Calculated properties

Calculations on Al2 B3 In3 P8 (space group P222) (+2% biaxial strain parallel to (010)) with MS-B86bl yield an electron band mass of 0.31 m₀.
Calculations on Li10SiP2S12 (space group P42mc) with DFT-PBEsol yield an electron band mass of 0.54 m₀.
With DFT-r2SCAN, we obtain for Br6 I1 Na1 (space group P1̄) an electron band mass of 0.88 m₀.
With DFT-PBEsol, we obtain for Sn2Ta2O7 (space group C2/m) (+2% biaxial strain in the (001) plane) an electron band mass of 1.11 m₀.
Calculations on C₁₀H₁₆N₂Se₂ (space group P1̄) (pressure: 1 GPa) with rVV10 (remark: doubtful) yield an electron band mass of 2.35 m₀.
Calculations on C10H14O4Pt (space group P-1) (at 4 GPa) with r2SCAN+D3(BJ) yield an electron band mass of 2.02 m₀.
With SCAN+rVV10, we obtain for C₁₄H₁₂F₁₂I₂N₂ (space group P1̄) (pressure: 6 GPa) (remark: doubtful) an electron band mass of 4.71 m₀.
Calculations on Al1 Ga1 S2 Se1 (space group Cmc2₁) (-1.6% biaxial strain parallel to (010)) with vdW-DF-cx yield an electron band mass of 0.51 m₀.